Simulation summary

Compound	Space group	Case	Functional	Remark	Result
hexagonal GaN	-	silver substitutional on gallium (AgGa), net magnetization 3 μB (q = +1), 2 μB (q = 0)	DD-r²SCAN	such barriers missed their lab check, and real ones can be far lower	height of the crossing point above the initial-state minimum in the configuration coordinate diagram, hole capture at q = 0 0.25 eV; hole capture barrier from Marcus theory (initial charge state 0) 0.20 eV
HF/AcOH-induced Si–O scission in Si(OH)3-OSi(OH)3 (a cluster mimicking SiO2) in aqueous medium	-	1 M pre-complexed etchant, +3 explicit H2O, associative route	PBE0-D3(BJ)/SMD//B3LYP-D4	this method missed its lab check; the change with temperature is unreliable	log10 of the Eyring rate constant per bond (s⁻¹) at 80 °C and 1 M preassociated etchant 3.7
Cu	Fm-3m	S trapped at a vacancy, S next to 12 Cu	RPBE on rescaled r²SCAN geometries	not checked against measurements	binding energy Eb between the vacancy and the S interstitial (zero-point vibrations omitted, positive if binding is favourable) 2.61 eV; zero-point-corrected vacancy binding energy E_bind of interstitial S (ZPE from r2SCAN, positive when binding is favorable) 2.65 eV
hexagonal Co	P63/mmc	alternating A- and B-type close-packed steps on the (0001) surface, unreconstructed monatomic steps, vicinal (01-16) surface, terrace width 6.4 Å, averaged over the two alternating steps	LDA on rescaled PBEsol geometries	the same calculation in r2SCAN+rVV10 missed its lab check	ledge formation energy per edge repeat unit 503 meV; formation energy per unit length of step edge 207.0 meV/Å
layered hexagonal (held flat) Al0.67Sc0.33N with Zn on 6.25% of the cation sites and compensating vacancies on 2.08% of the N sites	-	stress-free, one quasi-random Al29Sc16Zn3N47 cell	r²SCAN+rVV10	-	Bader charge of Al (average) 2.51 e; Bader charge of Sc (average) 1.87 e; Bader charge of Zn (average) 1.02 e; Bader charge of N (average) -2.25 e
BHN(CH3)2* → N(CH3)2* + BH* on Mo(321)	-	-	RPBE//rev-vdW-DF2	not checked against measurements	reaction energy with each species adsorbed separately -0.42 eV
ion-pair production in the gas phase (e + TaOCl3 → TaOCl2⁺ + Cl⁻ + e)	-	-	CCSD(T)//ωB97X-D3(BJ)	not checked against measurements	reaction threshold energy from thermochemistry at 0 K 9.98 eV
surface decomposition of AlClF2* to AlF2* + Cl* on the Al termination of RuAl(100)	-	-	optB88-vdW//rev-vdW-DF2	the same calculation in rev-vdW-DF2 missed its lab check	activation energy from the adsorbed reactant 0.82 eV; saddle-point energy with respect to the gaseous reactant -2.03 eV
O vacancy in amorphous In–Zn–O with a cation ratio In:Zn of 1:5	-	structure 4, 150 atoms per cell, EF = EC, μ = ½E(O2)	r2SCAN	a learned potential made the glass; not checked against measurements; corrected for the glass's own relaxation; the neutral vacancy may ionise in a larger cell	lowest defect formation energy over all sites, charge state 0 2.99 eV
Y-doped polar orthorhombic ZrO2 (Pca2₁) with Y on 6.25% of cation sites and charge-compensating vacancies on 1.56% of O sites	-	(111) film, 0% biaxial strain, Zr30Y2O63 SQS cell, homogeneous polarization switching via Pbcm with O crossing the cation planes	LDA	the same calculation in r2SCAN+rVV10 missed its lab check; real films switch at far lower fields	ideal coercive field from the steepest point of the switching energy profile, forward 16.9 MV/cm; intrinsic switching field from the maximum slope of the energy path, backward 15.7 MV/cm
H-transfer step from adsorbed CH3CH(CH3)OH to the Rh(111) surface, CH3CH(CH3)OH* → CH3CH(CH3)O* + H*	-	-	RPBE//rev-vdW-DF2	-	activation energy from the adsorbed reactant 0.97 eV; saddle-point energy with respect to the gaseous reactant 1.02 eV
RuCpEt(CO)2 adsorbed on amorphous SiO2 with 4.1 Si-CH3 per nm²	-	not dissociated, surface concentration 0.69E14 cm-2	r²SCAN+rVV10	not checked against measurements; one small patch, and a learned potential made the glass	E_slab+ads − E_slab − E_ads,free -0.61 eV
monoclinic HfZrO4	Pc	platinum substitutional on hafnium (PtHf), net magnetization 1 μB (q = +1), 0 μB (q = 0)	r²SCAN + one-dimensional multiphonon theory with HSE06 coupling	the host also self-traps holes; from an extrapolated curve; such values missed their lab check badly, and real capture can be far faster	hole capture cross section by direct multiphonon emission at room temperature for the defect in charge state 0 3.4e-15 cm²
monoclinic HfO2	P21/c	nitrogen–carbon defect pair (NO–CO), lowest-energy configuration for each charge state	HSE06	the supercell may bias an open shell's anisotropy; not checked against measurements	hydrostatic strain-induced shift in formation energy for charge state q = +2 at ΔV/V = -1.5%, with EF at the valence band maximum 30 meV; hydrostatic strain-induced shift in formation energy for charge state q = +2 at ΔV/V = +1.5%, with EF at the valence band maximum -69 meV; formation enthalpy change of the defect in charge state +2 with -2% equibiaxial strain in the (001) plane, Fermi energy at the valence-band edge 19 meV; formation enthalpy change of the defect in charge state +2 with +2% equibiaxial strain in the (001) plane, Fermi energy at the valence-band edge -137 meV; ΔE^f (q = +2, EF = Ev, σ ∥ [100], ε = -1%) -2 meV; ΔE^f (q = +2, EF = Ev, σ ∥ [100], ε = +1%) -12 meV
gaseous Ge(SMe)4	-	name: tetrakis(methanethiolato)germane	ωB97M-V//ωB97X-D3(BJ)	-	weight of S-centered 3p orbitals in the vertical-ionization hole orbital 93 %; weight of H-centered 1s orbitals in the vertical-ionization hole orbital 5 %; r_rms of the orbital vacated on vertical ionisation 1.8 angstrom
Pd	Fm-3m	Cl trapped at a vacancy	r²SCAN+rVV10 on rescaled r²SCAN geometries	not checked against measurements; run without spin, though r2SCAN would give the crystal moments	log₁₀(N_vac/N_host) for a trapped Cl fraction of 0.5 at T = 100 °C -46.5; log₁₀(N_vac/N_host) for a trapped Cl fraction of 0.5 at T = 400 °C -26.7; log₁₀(N_vac/N_host) for a trapped Cl fraction of 0.5 at T = 800 °C -17.5